DFT results

At the GGA-PBEsol level, C diffusion along the coincidence interface of Cu(111) with Ru(0001) (matched at 13:12 surface cells, rotated by 16.1°, Ru strained by -2.7% and -2.7%) (remark: the same calculation in r2SCAN missed its lab check; an idealized interface) shows an energy difference between interstitial C and the most stable state of C there of 0.00 eV.

At the GGA-PBEsol level, diffusive transport of carbon along the Ir(111)/TiN(111) coincidence interface (TiN terminated by Ti) (periodic interface cell with 16:13 surface cells, 13.9° between the lattices, TiN strain 0.8% × 0.8%) (remark: the same calculation in r2SCAN missed its lab check; an idealized interface) shows an energy difference between interstitial C and the most stable state of C there of 0.00 eV.